DFT results

transition-state theory on optB88-vdW//r²SCAN+rVV10 (no better than guessing on published processes) gives the initial uptake of HfCl4 after the inhibitor acetylacetone (enol) (100 Pa; a layer with a one-molecule gap in each cell wherever it stays) on bare Cu(111) versus amorphous Ta2O5 with 4.7 OH per nm² (precursor at 10 Pa) (remark: r2SCAN+rVV10 missed its lab check on sticking probabilities; first steps on ideal surfaces, not a film's selectivity; one patch of a glass that a learned potential made; the limits are for a further step that takes 1 s or no time; the slab has a lower form; this approach missed its lab check on selectivity; uptake on Cu(111) may be too high) a log10 uptake-rate ratio, Cu(111) over Ta2O5, at 150 °C (lower bound) of -8.1 and an upper bound on log10 of the uptake-rate ratio, Cu(111) to Ta2O5, at 150 °C of 0.0.